DFT results

Formula & Symmetry & Method & Remark & BiInO$_{3}$–SbInO$_{3}$ mixing energy (R3c endmembers as reference) [meV atom⁻¹] \\
\hline
Bi1 In2 O6 Sb1 & R3 & DFT-LDA & doubtful: it includes the strain energy of another functional's geometry & 6.859 \\